F on O's site in α-ZnP2O6 (space group C2/c) (site 8f at 0.15 0.26 0.19) was studied in r²SCAN with HSE06 band edges, where its zero-phonon line (ZPL) for hole capture at q = -1 equals 4.35 eV, its E_rel (h⁺ capture at q = -1) equals 1.96 eV, its average vibrational quantum for hole capture by a center of charge -1 equals 62 meV, its Huang–Rhys factor S (lower bound, hole capture, q = -1) equals 31.9, its crossing-point barrier for nonradiative multiphonon hole capture by the center in charge state -1 equals 0.72 eV and its luminescence peak if a centre of charge -1 captures a hole radiatively equals 2.38 eV.

Ga vacancy in GaAl3P4 (space group P-43m) was studied in r²SCAN with HSE06 band edges (remark: further charges may be stable), where its zero-phonon line (ZPL) for hole capture at q = -2 equals 1.35 eV, its E_rel (h⁺ capture at q = -2) equals 0.17 eV, its average vibrational quantum for hole capture by a center of charge -2 equals 28 meV, its Huang–Rhys factor S (lower bound, hole capture, q = -2) equals 6.0, its crossing-point barrier for nonradiative multiphonon hole capture by the center in charge state -2 equals 2.08 eV and its luminescence peak if a centre of charge -2 captures a hole radiatively equals 1.18 eV.

Within r²SCAN with HSE06 band edges, a fluorine self-interstitial in orthorhombic BaMgF₄ (barium magnesium fluoride) (space group Cmc2₁, #36) is found to have a zero-phonon energy for electron capture at a centre of charge 0 of 6.80 eV, a reorganisation energy λ for electron capture by a centre of charge 0 of 2.67 eV, an average vibrational quantum for electron capture by a centre of charge 0 of 60 meV, a classical barrier for nonradiative electron capture in the 0 charge state of 1.60 eV, a peak emission energy Eem for electron capture at charge 0 (if radiative) of 4.13 eV and a luminescence band width at 300 K for capture of an electron by the defect with charge 0 of 1.04 eV.

Within DD-RSH-CAM, interstitial Y in Y6MoO12 (space group R-3) (remark: further charges may be stable) is found to have a zero-phonon line (ZPL) for hole capture at q = +2 of 3.03 eV, an E_rel (h⁺ capture at q = +2) of 1.09 eV, an average vibrational quantum for hole capture by a center of charge +2 of 79 meV, a Huang–Rhys factor S (lower bound, hole capture, q = +2) of 13.8, a crossing-point barrier for nonradiative multiphonon hole capture by the center in charge state +2 of 0.87 eV and a luminescence peak if a centre of charge +2 captures a hole radiatively of 1.94 eV.